DFT results

With r2SCAN, we obtain for ruthenium substituting for cobalt (4-fold site) in tetragonal YCo2P2 [P4/nmm] (substitution level 1/16) (remark: doubtful) an average DOS within approximately ±0.4 eV of the Fermi level of 0.433 states/eV per atom, a spin polarisation near the Fermi level of 3.60 %, a total magnetic moment per cell of 2.801 μB and a maximum spin magnetic moment on a single atom of 0.802 μB.
Calculations on a (10-10)-cut slab of CrIr5 (t_film ≈ 12 Å, surface ∥ parent {11-20}_hex) with HSE06 yield a computed band gap E_g of 0.0 eV.
With HSE06, we obtain for cubic YCd15Se16 [Im-3m] an average DOS within approximately ±0.4 eV of the Fermi level of 0.061 states/eV per atom.
Calculations on hafnium substituting for vanadium (next to 8 V) in tetragonal V8Rh [I4/mmm] (substitution level 1/24) with r2SCAN yield an average DOS within approximately ±0.4 eV of the Fermi level of 1.088 states/eV per atom.
With r2SCAN, we obtain for the (11-20) facet of trigonal HfZrC [P3m1] (8.2 Å thick film) a γ_surf of 2.4 J/m2.
With r2SCAN, we obtain for Ga7P3As4 [Imm2] a lattice constant a of 3.941 Å, a unit cell dimension b of 3.941 Å and a unit cell dimension c of 39.01 Å.
With BEEF-vdW, we obtain for TiCoNi6 [P4/mmm] a magnetic moment of 0.4 μ_B/atom.
With r2SCAN+SOC, we obtain for the (010) surface of Cu2I3 [Cc] (18.4 Å film) an average DOS within approximately ±0.2 eV of the Fermi level of 0.825 states/eV per atom.